Simulation summary

HfMoN2 [P-6m2] by PET-OMAD-S (machine-learned potential) => shear modulus (Hill average) 125.2 GPa, Young's modulus (Hill average) 327.5 GPa, elastic constant C11 439.1 GPa, elastic constant C12 194.9 GPa, elastic constant C13 209.4 GPa, elastic constant C33 459.1 GPa
Cd3Pd2 [P-3m1] by PET-OMAD-S (machine-learned potential) => shear modulus (Hill average) 24.87 GPa, Young's modulus (Hill average) 68.92 GPa, elastic constant C11 135.6 GPa, elastic constant C12 96.93 GPa, elastic constant C13 60.02 GPa, elastic constant C33 198.9 GPa
rock-salt MgS [Fm-3m] by PBEsol+D3(BJ) => shear modulus (Hill average) 61.43 GPa, Young's modulus (Hill average) 147.8 GPa, elastic constant C11 180.8 GPa, elastic constant C44 54.51 GPa, transverse speed of sound in a polycrystal 4.726 km/s
Nb3Ta [Fm-3m] by PET-OMAD-S (machine-learned potential) => shear modulus (Hill average) 20.84 GPa, Young's modulus (Hill average) 59.81 GPa, highest zone-centre vibration of the computed cell 206.1 cm⁻¹, energy of mixing from Nb and Ta in the Im-3m structure 4.154 meV/atom, Poisson's ratio (Hill average) 0.435, longitudinal speed of sound in a polycrystal 4.087 km/s